First-principles data

compound & case & method & remark & IAO partial charge on O in the ground state [e] \\
\hline
HfO$_{2}$/SiO$_{2}$:N/Si(001) & O atom (bonded to 1 Si at 1.61 Å and 2 Hf at 2.17 to 2.21 Å; 0.5 Å into the amorphous HfO2 from the SiO2/HfO2 interface nearest the channel's lower face) in a stack & DFT-HSE06 & one small model of the interface & -0.85 \\
amorphous HfO2 on amorphous InGaZn4O7 & O atom (bonded to 1 Ga at 1.85 Å, 1 Zn at 1.96 Å and 1 In at 2.17 Å; 2.3 Å into the amorphous InGaZn4O7 from the interface) in a stack & DFT-HSE06 & one small model of the interface & -1.01 \\
a-HfO$_{2}$ on a-Al$_{2}$O$_{3}$ & O atom (bonded to 3 Hf at 2.06 to 2.22 Å; 3.3 Å from the defect's centre; 2.6 Å into the amorphous HfO2 from the interface) at an O vacancy (charge +2; 0.3 Å into the amorphous Al2O3 from the interface) in a stack & DFT-HSE06 & one small model of the interface; includes a wider rearrangement of the stack; atoms move off their sites; the defect has rebonded away from its first site & -0.79 \\
a-Y$_{2}$O$_{3}$ on a-SiO$_{2}$ & O atom (bonded to 1 Si at 1.65 Å and 3 Y at 2.22 to 2.62 Å; 1.0 Å into the amorphous Y2O3 from the interface) in a stack & DFT-HSE06 & one small model of the interface & -0.87 \\
a-HfO$_{2}$ on a-SiO$_{2}$ & O atom (bonded to 1 Si at 1.65 Å and 2 Hf at 2.14 to 2.32 Å; 2.3 Å from the defect's centre; 1.2 Å into the amorphous HfO2 from the interface) at an O vacancy (charge +2; 2.7 Å into the amorphous HfO2 from the interface) in a stack & DFT-HSE06 & one small model of the interface; includes a wider rearrangement of the stack & -0.88 \\
Al2O3 on Si(001) & O atom (bonded to 2 Al at 1.69 to 1.71 Å with an angle of 121°; 2.5 Å into the amorphous Al2O3 from the interface) in a stack & DFT-HSE06 & one small model of the interface & -0.93 \\
Al$_{2}$O$_{3}$ on (0001) 4H-SiC & O atom (bonded to 3 Al at 1.74 to 1.84 Å; 4.1 Å into the amorphous Al2O3 from the interface at the C face (000-1) of 4H-SiC) in a stack & DFT-HSE06 & one small model of the interface & -0.90 \\
a-HfO$_{2}$ on a-InGaZnO$_{4}$ & O atom (bonded to 3 In at 2.07 to 2.18 Å; 2.2 Å from the defect's centre; 4.3 Å into the amorphous InGaZnO4 from the interface) at an O vacancy (charge +2; 5.2 Å into the amorphous InGaZnO4 from the interface) in a stack & DFT-HSE06 & one small model of the interface; includes a wider rearrangement of the stack; atoms move off their sites & -0.83 \\
a-HfO$_{2}$-coated MoS$_{2}$ monolayer & O atom (bonded to 3 Hf at 2.00 to 2.30 Å; 3.5 Å from the defect's centre; 6.7 Å into the amorphous HfO2 from the interface) at an O vacancy (charge +2; 6.1 Å into the amorphous HfO2 from the interface) in a stack & HSE06 on HSE06+D3(BJ) geometries & one small model of the interface; includes a wider rearrangement of the stack & -0.75 \\
SiO2 on 4H-SiC(11-20) & O atom (bonded to 2 Si at 1.63 to 1.64 Å with an angle of 125°; 2.8 Å from the defect's centre; 0.6 Å into the amorphous SiO2 from the interface) at a C dangling bond (backed by three Si) with added F (charge 0; 0.2 Å into the 4H-SiC from the interface) in a stack & DFT-HSE06 & one small model of the interface & -0.88 \\
o-phase Hf$_{0.5}$Zr$_{0.5}$O$_{2}$(100) on an amorphous SiO$_{2}$ layer & O atom (bonded to 1 Si at 1.69 Å, 1 Zr at 2.17 Å and 1 Hf at 2.24 Å; 3.7 Å from the defect's centre; 1.2 Å into the orthorhombic Hf0.5Zr0.5O2 from the interface) at an O vacancy (charge +2; 2.1 Å into the amorphous SiO2 from the interface) in a stack & DFT-HSE06 & one small model of the interface; the alloy is an ordered stand-in; includes a wider rearrangement of the stack & -0.89 \\
SiO$_{2}$/Si$_{0.5}$Ge$_{0.5}$(001) stack (unstrained substrate) & O atom (bonded to 2 Si at 1.62 to 1.64 Å with an angle of 148°; 0.4 Å into the Si0.5Ge0.5 from the interface) in a stack & DFT-HSE06 & one small model of the interface; the alloy is an ordered stand-in & -0.90 \\
Al$_{2}$O$_{3}$ layer on the (0001) surface of Al$_{0.25}$Ga$_{0.75}$N & O atom (bonded to 3 Al at 1.77 to 1.81 Å; 5.4 Å into the amorphous Al2O3 from the interface at the Ga face (0001) of Al0.25Ga0.75N) in a stack & DFT-HSE06 & one small model of the interface; the glass has partly ordered & -0.89 \\
Si$_{4}$O$_{5}$N$_{2}$-covered Si(001) & O atom (bonded to 2 Si at 1.59 to 1.63 Å with an angle of 154°; 2.6 Å from the defect's centre; 0.4 Å into the amorphous Si4O5N2 from the interface) at interstitial H (charge +1; 1.0 Å into the Si from the interface) in a stack & DFT-HSE06 & one small model of the interface & -0.88 \\
Al$_{2}$O$_{3}$ layer on the (110) surface of In$_{0.5}$Ga$_{0.5}$As & O atom (bonded to 3 Al at 1.72 to 1.89 Å; 1.2 Å into the amorphous Al2O3 from the interface) in a stack & DFT-HSE06 & one small model of the interface; the alloy is an ordered stand-in & -0.92 \\
a-HfO$_{2}$ on a-InGa$_{3}$Zn$_{2}$O$_{8}$ & O atom (bonded to 2 Ga at 1.86 to 1.95 Å and 1 Zn at 2.02 Å; 6.8 Å into the amorphous InGa3Zn2O8 from the interface) in a stack & DFT-HSE06 & one small model of the interface & -0.92 \\
amorphous Al2O3 on amorphous InGa3Zn2O8 & O atom (bonded to 1 Al at 1.81 Å, 1 Ga at 1.89 Å and 1 Zn at 1.95 Å; 3.0 Å from the defect's centre; 0.2 Å into the amorphous InGa3Zn2O8 from the interface) at interstitial H (charge +1; 0.7 Å into the amorphous InGa3Zn2O8 from the interface) in a stack & DFT-HSE06 & one small model of the interface; includes a wider rearrangement of the stack & -0.95 \\
SiO$_{2}$/Si(001) stack (structure 2) & O atom (bonded to 2 Si at 1.62 to 1.64 Å with an angle of 144°; 3.5 Å from the defect's centre; 2.8 Å into the Si from the interface) at a regular Si-Si bond with added H (charge 0; spin moment 1 μB; 1.8 Å into the Si from the interface) in a stack & DFT-HSE06 & one small model of the interface; atoms move off their sites; the passivant doesn't stay bonded at the defect; the named bond stays whole, and another breaks & -0.89 \\
amorphous SiO2 on β-Ga2O3(010) & O atom (bonded to 2 Ga at 1.77 to 1.79 Å with an angle of 118°; 0.8 Å into the β-Ga2O3 from the interface) in a stack & DFT-HSE06 & one small model of the interface & -0.83 \\
a-Al$_{2}$O$_{3}$ on a-SiO$_{2}$ & O atom (bonded to 1 Si at 1.64 Å and 1 Al at 1.68 Å with an angle of 129°; 3.5 Å from the defect's centre; 0.7 Å into the amorphous SiO2 from the interface) at interstitial H (charge +1; 1.5 Å into the amorphous SiO2 from the interface) in a stack & DFT-HSE06 & one small model of the interface; includes a wider rearrangement of the stack & -0.93 \\
o-phase Hf$_{0.5}$Zr$_{0.5}$O$_{2}$(100) on an amorphous Al$_{2}$O$_{3}$ layer & O atom (bonded to 2 Zr at 2.02 to 2.12 Å and 1 Hf at 2.12 Å; 2.1 Å into the orthorhombic Hf0.5Zr0.5O2 from the interface) in a stack & DFT-HSE06 & one small model of the interface; the alloy is an ordered stand-in & -0.78 \\
a-Al$_{2}$O$_{3}$ on a-InGaZnO$_{4}$ & O atom (bonded to 4 Al at 1.77 to 2.11 Å; 4.1 Å from the defect's centre; 4.5 Å into the amorphous Al2O3 from the interface) at an O vacancy (charge +2; 0.4 Å into the amorphous Al2O3 from the interface) in a stack & DFT-HSE06 & one small model of the interface; includes a wider rearrangement of the stack; atoms move off their sites & -0.88 \\
a-SiO$_{2}$ on a-InGaZnO$_{4}$ & O atom (bonded to 2 Ga at 1.81 to 1.82 Å with an angle of 112°; 1.8 Å from the defect's centre; 3.9 Å into the amorphous InGaZnO4 from the interface) at a Ga vacancy with added H (charge +1; spin moment 1 μB; 2.8 Å into the amorphous InGaZnO4 from the interface) in a stack & DFT-HSE06 & one small model of the interface; includes a wider rearrangement of the stack & -0.82 \\
Al2O3 on In-terminated InP(001) & O atom (bonded to 4 Al at 1.77 to 2.28 Å; 4.8 Å into the amorphous Al2O3 from the interface) in a stack & DFT-HSE06 & one small model of the interface & -0.89 \\